Computed values

formula; case; functional; remark; segregation energy from its most stable form, which pushes one Ni off its site into an interstice, in bulk NiSi (negative if bound) (most stable site) [eV]
interstitial O at the (011) twin boundary in NiSi with the MnP structure; one impurity atom per 0.66 nm²; r2SCAN; not checked against measurements; -0.48